HSE predicts that MnP-type palladium monosilicide has a computed bandgap of 0.00 eV. Measurements on it find a band gap of 0 eV (B31, a metal, no gap).
HSE predicts that the (11-20) surface of BaGaSnH in P3m1 (4.5 Å film) has a computed bandgap of 0.81 eV.
r²SCAN gives the InZnNiPd (110) surface in F-43m (t_film = 10.9 Å) a computed bandgap of 0.00 eV.
r²SCAN predicts that CoFe2Mn2 in R3m has a computed bandgap of 0.00 eV.